Calculated properties

Au3In5Sn (space group Imm2, no. 44), (100)-oriented surface, 9.2 Å thick by vdW-DF3-opt1 (remark: doubtful: it includes the strain energy of another functional's geometry) => specific surface energy 0.7 J/m^2
BaScAu (space group P4/nmm, no. 129), (100)-oriented surface, 14.5 Å thick by r²SCAN+D3(BJ)-ATM => specific surface energy 0.9 J/m^2
KRhF6 (space group R-3m), (11-20) surface, 11.3 Å film by BLYP (remark: doubtful: it includes the strain energy of another functional's geometry) => specific surface energy 0.1 J/m^2
MoIr2Co (space group I4/mmm, no. 139), (100)-oriented surface, 5.7 Å thick by r²SCAN+rVV10 (remark: doubtful: it includes the strain energy of another functional's geometry) => specific surface energy 3.7 J/m^2
Sc2Au2Zn3 (space group C2/m, no. 12), (100)-oriented surface, 8.8 Å thick by PET-OMAD-S (machine-learned potential) => specific surface energy 1.3 J/m^2
Sc6SiTe5 (space group C2/m, no. 12), (010)-oriented surface, 18.3 Å thick by optPBE-vdW (remark: doubtful: it includes the strain energy of another functional's geometry) => specific surface energy 0.7 J/m^2
aluminium (space group P4_132, no. 213), (001)-oriented surface, 6.9 Å thick by mBEEF (remark: doubtful: it includes the strain energy of another functional's geometry) => specific surface energy 0.9 J/m^2; vs experiment: Al (fcc, Fm-3m): mean surface energy = 1.14 J/m²
BaRhO6I (space group P312), (11-20) surface, 7.9 Å film by r²SCAN => specific surface energy 1.1 J/m^2